Calculated properties

Crystal; Space group; System; Theory; Result
YRe4Si2; P42/mnm; Pb substituting for Si, 1 in 8; r2SCAN+SOC; density of electronic states g(E) within roughly 0.4 eV on either side of the Fermi level 0.442 states/eV per atom
CsTl2NbTe4; I-42m, tetragonal; -; optB88-vdW; calculated energy band gap 1.63 eV
Cs2GeBr6; Fm-3m, cubic; -; PET-OMAD-S+D3(BJ) (machine-learned potential); minimum optical phonon frequency ω_min at the Γ point (imaginary modes negative) 50.08 1/cm
Ag3Te2; P-421m; -; PET-OMAD-S (machine-learned potential); volume 25.2 Å³/atom